crystal, case, theory, remark, result
Ge (germanium), "Al_Ge–As_Ge, at the measured lattice, charge 0, C3v symmetry, local vibrational mode: the highest of 2, 2-fold degenerate", PBEsol, -, "harmonic wavenumber (64-site cell, one k-point) 377 cm-1"
β-Si3N4(10-10) with 4.5 NH2 and 4.5 NH per nm², "band of the wag of NH2 bonded to Si (mixed with the motion of the slab's own bonds; 6 modes per cell), 1.3 nm² cell", HSE06-D3(BJ), "such values missed their lab check in r2SCAN+rVV10; less sure, as it couples to atoms that were held", harmonic wavenumber (intensity-weighted mean) 713 cm-1
ZnO (zinc(II) oxide), "Ag_Zn–Si_Zn, charge +2, C1 symmetry, local vibrational mode: the 3rd highest of 4", RPBE at r2SCAN's lattice, "its lab check passed, but had no case like this", harmonic wavenumber 808 cm-1
α-cristobalite SiO2(101) with a single-silanol density of 4.9 nm⁻², "band of the symmetric N-H stretch of weakly hydrogen-bonded NH2 bonded to N (mixed with the N-H stretch of NH bonded to Mo and N; one mode per cell) at the reacting site after the step O-MoCl4* + N2H4 → O-MoCl3(NHNH2)* + HCl (earlier: MoCl5 binds at O-H and loses Cl as HCl), 1.6 nm² cell", rev-vdW-DF2, such values missed their lab check in r2SCAN+rVV10; the product may have lower forms, harmonic wavenumber 3325 cm-1